First-principles data

| Crystal | Symmetry | Case | Functional | Remark | Result |
|---|---|---|---|---|---|
| Sn3GeSi | #160 | - | HSE | - | theoretical energy band gap 0.00 eV |
| YFeB2O6 | #148 | - | r²SCAN+rVV10 | not the ground state | mean atomic volume 10.3 Å^3/atom |
| Cd2HfO4 | #12 | +2.25% equibiaxial strain in (001) | r²SCAN | without LO-TO splitting | top zone-centre optical mode 676 cm^-1 |
| Zr2Rh2AsP | #115 | - | optB88-vdW | - | theoretical energy band gap 1.31 eV |
| HfPtSSe3 | #156 | (0001)-plane biaxial strain: +4.5%, cell clamped out of plane | HSE06+D3 | - | theoretical energy band gap 1.09 eV |
| Ga2PSb | #122 | - | DFT-LDA | - | mean atomic volume 23.4 Å^3/atom |
| Rh7Pt | #225 | - | BEEF-vdW | - | electronic DOS in a window of about ±0.2 eV centered on the Fermi energy 1.625 states/eV per atom |
| NiB2 | #194 | - | r²SCAN+SOC | - | mean atomic volume 8.0 Å^3/atom |
| GaAlNP | #160 | -0.5% equibiaxial strain in (0001) | r²SCAN | - | lowest zone-center optical phonon frequency (negative if imaginary) 106.9 cm^-1 |
| NaLi3B2F10 | #12 | -0.5% equibiaxial strain in (001) | r²SCAN | - | strain energy per atom 0.147 meV/atom; average in-plane stress (σ_xx + σ_yy)/2 (tensile > 0) -0.452 GPa |
| In5As4Sb | R3m | - | PET-OMAD-S (machine-learned potential) | - | mean atomic volume 29.5 Å^3/atom |
| Mg2Cd3SSe4 | #160 | +1.5% equibiaxial strain in (0001) | HSE | - | theoretical lowest direct bandgap 2.036 eV |